compound  space group  system  functional  remark  result
a-In-Zn-O (cation ratio In:Zn = 1:5)  -  O atom (neighbours Zn at 1.97 Å (which has 4 O), Zn at 2.02 Å (4 O), Zn at 2.04 Å (4 O), Zn at 2.12 Å (3 O); 2.35 Å from the defect) with the most spin in its sphere at an O vacancy holding two H (charge +1; as two H on metals; the missing O was bonded to 4 Zn; nearest metals Zn at 1.8 Å, Zn at 1.9 Å, Zn at 2.3 Å, Zn at 2.4 Å and Zn at 3.1 Å)  r²SCAN  a learned potential made the glass; the structure isn't a minimum in HSE06; this form is never the stable one in HSE06  isotropic ¹⁷O hyperfine coupling -37.0 MHz; principal ¹⁷O hyperfine value (smallest in size) -9.0 MHz; principal ¹⁷O hyperfine value (middle in size) -9.0 MHz; principal ¹⁷O hyperfine value (largest in size) -92.0 MHz
wurtzite ZnO  P63mc  Na on Zn's site  DD-RSH-CAM  not converged with the cell's size; a lower state may be missing; this method missed its lab check on levels  emission width at 300 K (electron capture at charge 0) 0.62 eV
a-HfO$_2$ (6.7 OH/nm²)  -  reaction C4H7O2* + H* → C3H8 + CO2* at a full inhibitor layer of butanoic acid (bound by nPrCOOH + OH* → C4H7O2* + H2O; 5.0 per nm²), 1.19 nm² cell  HSE06-D3(BJ)//r2SCAN+rVV10  r2SCAN+rVV10 missed its lab check on layers' densities and losses; one patch of a glass that a learned potential made  activation barrier 3.32 eV
the gas-phase dissociative ionization e⁻ + ZrH2 → ZrH⁺ + H + 2 e⁻  -  -  B2GP-PLYP-D3(BJ)//ωB97X-D3(BJ)  not checked against measurements  thermochemical threshold energy at 0 K 9.50 eV